{"formula": "beta-SiC", "case": "O_C-V_Si, 3C polytype, charge 0, spin 1, about C3v symmetry, nucleus: C with 4 Si at 1.88 to 1.91 Å, 2.98 Å from the atom with the most spin, mean of 3 alike", "xc": "PBEsol on HSE06 geometries", "¹³C isotropic hyperfine parameter a_iso [MHz]": 5.35, "anisotropic ¹³C HFC A_aniso (A∥ = A_iso + 2A_aniso) [MHz]": 1.55, "net spin within the atom's Voronoi cell [electrons]": 0.028}
{"formula": "the gas-phase reaction YCp2(OSiMe3) → YCp2 + OSiMe3", "xc": "a collision-limit estimate on PBE0-D3(BJ)", "remark": "not checked against measurements", "upper-bound log10 k(p→∞) at 200 °C, with k in s⁻¹": -40.1, "upper-bound log10 k(p→∞) at 300 °C, with k in s⁻¹": -29.6, "upper-bound log10 k(p→∞) at 400 °C, with k in s⁻¹": -22.3}
{"formula": "diffusion of host Ru atoms along the [1-210](10-12) STGB of HCP ruthenium", "xc": "DFT-PBEsol", "remark": "the same calculation in r2SCAN missed its lab check", "ruthenium vacancy formation energy [eV]": 1.74, "formation energy of the Ru self-interstitial atom (SIA) [eV]": 4.29}
{"formula": "the aqueous cleavage of the Ga-As bond of Ga(OH)2(H2O)-AsH2 (a cluster model of GaAs) by acid hydrolysis with H3O⁺", "case": "4 further explicit waters, etchant at 1 mol/L, hydrolysis", "xc": "ωB97M-V/SMD//B3LYP-D4", "remark": "this method missed its lab check; includes the metal's uptake of water; the metal may hold too few waters", "ΔG(separated reactants → reactant complex) at 25 °C [kJ/mol]": -27.7, "Gibbs energy of the first transition state relative to the separated reactants (3 H transfers, 25 °C) [kJ/mol]": 50.5, "free energy of the intermediate with respect to the isolated reactants at 25 °C (bond unbroken, no new group on the metal center except water) [kJ/mol]": 2.8, "ΔG of the product complex vs. separated reactants (25 °C) [kJ/mol]": -2.2}
{"formula": "a Si dangling bond (backed by three O) near the interface of SiO2 on Si(001) (model 2)", "case": "2.6 Å into the amorphous SiO2 from interface 1, total charge 0, reaction: Si-H + H′2 → Si-H′ + HH′", "xc": "r2SCAN + transition-state theory with a kT/h prefactor", "remark": "one path at one site in one model; the same calculation in HSE06 missed its lab check", "base-10 logarithm of the zero-point-corrected forward rate in s⁻¹ at 125 °C": -22.6, "base-10 logarithm of the zero-point-corrected forward rate in s⁻¹ at 400 °C": -7.9, "log10 of the reverse-reaction rate per second with zero-point vibrational energy correction, 125 °C": -21.9, "log10 of the reverse-reaction rate per second with zero-point vibrational energy correction, 400 °C": -7.5}
{"formula": "complexation equilibrium [SnCl5(H2O)]⁻(aq) + Cl⁻(aq) ⇌ [SnCl6]²⁻(aq) + H2O", "xc": "r2SCAN-D4/SMD//B3LYP-D4 with 12 explicit outer waters", "remark": "the same calculation in ωB97M-V/SMD missed its lab check; the method's mean absolute error on like measurements is 1.9 log units", "log K for binding at 25 °C": -4.4}
{"formula": "SiBCN (amorphous, 8 at% H, model formula Si28B24N54C8H10)", "case": "reaction Si-C + NH3 → Si-NH2 + H-C of one molecule with one Si-C bond, at one 1.81 Å bond picked as typical, with the attacked Si bonded to 2 N and 2 C, and the leaving C to 2 B and 2 Si at angles of 81°, 104° and 132° to the bond", "xc": "PBE0-D3(BJ) on r2SCAN+rVV10 geometries", "remark": "the glass is a bond-switching model; this glass's gap and easiest reactions may be those of defects; the attacked bond doesn't fully break", "computed supercell bandgap at the Γ point in the transition state [eV]": 4.05, "computed Γ–Γ gap of the periodic cell in the product configuration [eV]": 4.18}
{"formula": "aqueous cleavage of the Si-O bond of SiF2-O in the ring SiF2O(SiH2O) (a cluster model of strained SiO2) by acid hydrolysis with H3O⁺", "case": "3 further explicit waters, etchant at 1 mol/L, associative path", "xc": "r2SCAN-D4/SMD//B3LYP-D4", "remark": "this method missed its lab check; probably too high, as the hydronium must stay beside the bond", "ΔG(separated reactants → reactant complex) at 25 °C [kJ/mol]": 30.9, "ΔG(separated reactants → intermediate adduct) at 25 °C [kJ/mol]": -9.6, "ΔG of the product complex vs. separated reactants (25 °C) [kJ/mol]": -84.4}